compound, symmetry, case, theory, remark, result
hydroxylated (101) face of α-cristobalite SiO2 with 4.9 OH nm⁻² present as single silanols, -, "band of the Si-O stretch of OH bonded to Hf and Si (one mode per cell) at the reacting site before the step O-HfCl(OH)2* + H2O → O-Hf(OH)3* + HCl (earlier: HfCl4 binds at O-H and loses Cl as HCl, then H2O replaces the grafted group's Cl with OH, releasing HCl (twice)), 1.6 nm² cell", rev-vdW-DF2, not checked against measurements, IR band intensity per simulation cell (electric field along the surface normal) 35 km/mol
"hydroxylated bixbyite Y2O3(111), with 3.1 bridging OH per nm²", -, "O atom (in CH3O3S; bonded to S, and to Y of the surface; one of 3 alike) of the adsorbed product of the step OH* + MeSO3H → O3SMe* + H2O, coverage 0.52 per nm²", PBEsol ΔSCF on r2SCAN+rVV10 geometries, "its lab check passed, but had no case like this; the product may have lower forms", "O 1s binding energy (referenced to the vacuum level of the adsorbate-free surface, calibrated to one measured line) 536.76 eV; oxygen 1s core-electron binding energy shift (ΔCEBE) from the same level in the substrate 3.61 eV"
BiSbTe3, "P2/m, No. 10", "substitutional Pb on the Sb site (Pb(Sb)), an ordered alloy", r2SCAN+rVV10 with HSE06 band edges + a hydrogenic model with r2SCAN's band mass, "an unsure finite-size correction; spin-orbit coupling matters here, and is left out; this method missed its lab check", (0/−1) charge transition level above the VBM 0.00 eV; (0/−1) charge transition level below the CBM 0.60 eV
"rearranged form of fluorinated rutile TiO2(110), with terminal F and bridging F", -, "recoil ejection of F from the surface, kick along the outward normal to the F atom, which has 1 F-Ti bond to the surface and is outermost, 1.15 nm² cell at 0 K, one trajectory after a recoil of 6.419 eV", r2SCAN molecular dynamics, -, fluorine height increase Δh at 7.01 fs 0.53 Å; fluorine height increase Δh at 15.67 fs 1.06 Å; fluorine height increase Δh at 26.98 fs 1.59 Å; fluorine height increase Δh at 38.99 fs 2.03 Å; fluorine height increase Δh at 56.27 fs 2.55 Å
clean (100)-oriented TiN surface, -, "Cl atom (bonded to Ta) of intact adsorbed TaCl5, coverage 0.86 per nm²", r2SCAN ΔSCF on r2SCAN+rVV10 geometries, not checked against measurements, "initial-state part of the Cl 2p3/2 shift (relative to Cl bonded to Ta in gaseous TaCl5, a mean over 5 such atoms, after adding the adsorbate-free surface's work function) -3.51 eV"
clean β-Ga2O3(010) slab, -, "Si atom (bonded to 2 N and 2 C) of intact adsorbed SiMe2(NMe2)2, coverage 0.73 per nm²", PBEsol ΔSCF on r2SCAN+rVV10 geometries, "its lab check passed, but had no case like this; the surface is metastable, as it has a lower form; at best metastable, as a reacted form is lower", "Si 2p3/2 binding energy (referenced to the vacuum level of the adsorbate-free surface, calibrated to one measured line) 107.97 eV"
the reaction CH3CH2OH* → CH3CH2O* + H* on Ru(0001) precovered with 2.9 CH2CHCH2 per nm², -, 1.02 nm² cell, rev-vdW-DF2, this method missed its lab check on clean surfaces' barriers; it binds differently on the clean surface, "change in apparent activation energy relative to the clean surface, both measured from the gas phase 0.00 eV"
non-crystalline In-Zn oxide of metal composition In:Zn = 1:2, -, "Zn atom (bonded to 4 O at 1.91 to 1.95 Å), defect-free, quenched sample 5", r2SCAN with semicore states, such values missed their lab check; a learned potential made the glass, C_Q (e²qQ/h) of ⁶⁷Zn 12.2 MHz
the reaction O2* → 2 O* on Ir(111) precovered with 1.9 (Cp) per nm², -, 1.61 nm² cell, harmonic transition-state theory on optB88-vdW//rev-vdW-DF2, the same calculation in rev-vdW-DF2 missed its lab check on clean surfaces' barriers; the layer has a lower arrangement that the search missed, "log10 of the reverse rate constant in s⁻¹ at 300 °C, per site at unit coverages -6.4"
hafnon (hafnium silicate), -, "vacancy–Ti complex (v(Si)–Ti(Hf)), charge -1, spin 1/2, about C2v symmetry, nucleus: O with 1 O at 1.31 Å and 2 Hf at 2.14 to 2.81 Å, with the most spin, mean of 2 alike", DD-PBE0 on HSE06 geometries, "the sign means little, as η is near 1", e²qQ/h for ¹⁷O -14.0 MHz
adsorbate-free β-phase Mo2N(001), -, "ordered monolayer of the thiol C12H26S (R-SH → RS* + ½ H2, R = dodecyl)", BEEF-vdW on rev-vdW-DF2 geometries, "not checked against measurements; r2SCAN+rVV10's magnetism here may be an artefact; the uncoated surface has a lower, rebuilt form; a small difference, which magnifies errors", "incremental reaction energy per added molecule (3.69 → 5.54 nm⁻², negative if exothermic) -1.7 eV"
the gas-phase protolysis SiBr4 + HN(CH3)2 → SiBr3N(CH3)2 + HBr, -, -, r2SCAN-D4//ωB97X-D3(BJ), the same calculation in ωB97M-V missed its lab check on activation energies, activation enthalpy at 298 K relative to the separated reactants on the singlet surface 12.8 kJ mol⁻¹
a 2-atom Nb cluster on monolayer 1T-HfS2, -, lowest heaped or upright form, r2SCAN+rVV10, -, minimum Nb–Nb distance within the cluster 2.12 Å; d_min to surface S 2.53 Å; Bader charge transfer from the cluster to the support (positive when the cluster loses electrons) 0.98 e; net spin magnetisation of the cluster by Hirshfeld partitioning 3.0 Bohr magnetons; cluster–substrate binding energy excluding the relaxation of the detached cluster (positive = bound) 2.99 eV
non-crystalline Ga-Zn oxide of metal composition Ga:Zn = 1:1, -, nearest metal to an H on metal at interstitial H (charge -1), r2SCAN, such values missed their lab check; a learned potential made the glass; some sites include a lasting rearrangement of the glass; most sites probably have a lower form, mean absolute ⁷¹Ga quadrupolar coupling constant C_Q over 9 sites where that atom is Ga 26.0 MHz; absolute ⁷¹Ga C_Q (lowest of 9 sites where that metal is Ga) 13.2 MHz; absolute ⁷¹Ga C_Q (highest of 9 sites where that metal is Ga) 38.1 MHz; standard deviation (1σ) of the magnitude of the ⁷¹Ga quadrupolar coupling constant C_Q over 9 sites where that atom is Ga 9.8 MHz
MgO, Fm-3m, "Hg on Mg's site, net spin 0 μB at charge 0 and 1 μB at charge -1", r2SCAN, -, configuration-coordinate difference ΔQ between the q = 0 and q = -1 equilibrium geometries 1.19 amu^½ Å; largest shift in atomic position between the relaxed 0 and -1 charge states 0.09 Å
transition state in the aqueous cleavage of the Ge-Ge bond of GeH2(GeH3)-GeH3 (a cluster model of germanium) by HF2⁻, -, "1 further explicit water, etchant at 1 mol/L, direct path with no adduct; at this point: 2 Ge-F bonds form, Ge-Ge breaks and H transfer", ωB97M-V/SMD//B3LYP-D4, -, intrinsic atomic orbital (IAO) charge on the Ge center 0.73 e; IAO partial charge of the leaving germanium atom -0.28 e